Computed values

We ran r2SCAN on hexagonal FeInO3 (P6_3/mmc) and found that its density is 6.19 g/cm³, its formation energy with respect to competing phases is 13 meV per atom and its cohesive energy E_c is 4.87 eV per atom.